Simulation summary

Within HLE17, the yttrium scandium indium telluride YSc2In3Te6 (space group No. 12) (remark: doubtful: the gap is so narrow that the bands may be crossed or inverted) is found to have a theoretical electronic band gap of 0.12 eV. Within mTASK, Al4PAs2Sb (space group No. 160) is found to have a conduction-band effective mass of 0.32 m₀. Mg2Pd3Sn (space group P-3m1) was studied in PBEsol, where its atomic volume equals 16.2 A^3/atom. Within PET-OMat-S (machine-learned potential), the cadmium mercury zinc telluride CdHg2ZnTe4 (space group No. 115) (-2% biaxial strain in the (110) plane) is found to have a lowest Γ-point phonon frequency excluding acoustic modes (imaginary reported as negative) of 22.97 1/cm.